First-principles data

DD-PBE0 gives a single F-for-O substitution in amorphous-phase InGaZnO4 (O site, d(Ga–O) = 1.83, 1.85 Å and d(Zn–O) = 1.96 Å in the defect-free cell) (remark: a learned potential made the glass; not checked against measurements; one site in one model) a ΔE for filling V_O with ½F2 (q = 0 → +1, E_F = E_CBM, negative if favorable) of -3.79 eV and a ΔE for filling V_O with ½F2 (q = +2 → +1, E_F = E_CBM, negative if favorable) of -4.62 eV.